With HSE06 + spin-orbit coupling, we obtain for Ge/Si0.40625Ge0.59375 on Si0.40625Ge0.59375(110) a conduction band offset (Si0.40625Ge0.59375 relative to Ge) of -0.0524 eV, a valence band offset (Ge relative to Si0.40625Ge0.59375) of 0.430 eV, a calculated band gap E_g of Ge of 0.589 eV and a calculated band gap E_g of Si0.40625Ge0.59375 of 0.967 eV.
Calculations on hexagonal NbN(10-11)/cubic La2O3(110) with r2SCAN+rVV10 (remark: this method failed a lab check: work of separation) yield a W_sep of 2.52 J/m2.
Calculations on hexagonal Be(0001)/rhombohedral Bi2Te3(0001), coincidence cell 2 with r2SCAN+rVV10 (remark: this method failed a lab check: work of separation) yield a W_sep of 0.315 J/m2.
Calculations on the (10-10) surface of Hf4GaC2 (space group P63/mmc) with DFT (r2SCAN) yield a specific surface energy of 2.18 J/m2.
Calculations on cubic TaC(100)/tetragonal BaO2(001) with r2SCAN+rVV10 (remark: this method failed a lab check: work of separation) yield a W_sep of 1.31 J/m2.
With r2SCAN+rVV10, we obtain for TiO2(112) (I4_1/amd)/tetragonal SrWO4(001) a W_sep of 1.33 J/m2, a minimum distance across the interface d_min of 2.20 angstrom and an interface dipole potential of 1.26 eV.
Calculations on orthorhombic Gd3NbO7(100)/tetragonal Ga2AsP(112) [zincblende (110)] with r2SCAN+rVV10 yield a W_sep of 1.23 J/m2, a minimum distance across the interface d_min of 1.84 angstrom and an interface dipole potential of -2.63 eV.
With r2SCAN+rVV10, we obtain for Fm-3m CoSi2(110) on R-3m RbSmO2(10-14), fit 3 (remark: this method failed a lab check: work of separation) a W_sep of 1.11 J/m2.
Calculations on monoclinic YMoN3 (space group C2/c) with DFT (r2SCAN) yield a mass density of 5.06 g/cc, an energy above the lowest-energy combination of other phases of -63 meV per atom and a cohesive energy of 5.94 eV per atom.
With r2SCAN+rVV10, we obtain for zinc-blende AlSb(110)/cubic SrSe(100), coincidence cell 2 a W_sep of 0.322 J/m2, a minimum distance across the interface d_min of 2.53 angstrom and an interface dipole potential of 1.22 eV.
Calculations on tetragonal ZnP2(001)/cubic InP(100) with r2SCAN+rVV10 yield a minimum distance across the interface d_min of 2.20 angstrom.
Calculations on Fm-3m NaCl(100) on Fd-3m Ge(100), fit 3 with r2SCAN+rVV10 with HSE06 band edges yield a valence band offset (NaCl relative to Ge) of -4.01 eV and a conduction band offset (NaCl relative to Ge) of 2.00 eV.
Calculations on orthorhombic Sr3PtSn3 (space group Imm2) with DFT (r2SCAN) yield a B_0 of 41 GPa.
With r2SCAN+rVV10, we obtain for orthorhombic AuSn4(010)/monoclinic Pt3Si(110) a W_sep of 1.99 J/m2, a minimum distance across the interface d_min of 2.65 angstrom and a work function of AuSn4 minus that of Pt3Si of -1.09 eV.
Calculations on a tetragonal AlInAs2(112) [zincblende (110)]/cubic MgAl2O4(110) heterostructure with r2SCAN+rVV10 with HSE06 band edges yield a valence band offset (AlInAs2 relative to MgAl2O4) of 3.86 eV and a conduction band offset (AlInAs2 relative to MgAl2O4) of -2.01 eV.
With r2SCAN+rVV10 with HSE06 band edges, we obtain for a paraelectric BaAl2O4(10-10)/rhombohedral MnTiO3(0001) heterostructure, coincidence cell 2 a valence band offset (BaAl2O4 relative to MnTiO3) of -1.44 eV and a conduction band offset (BaAl2O4 relative to MnTiO3) of 0.840 eV.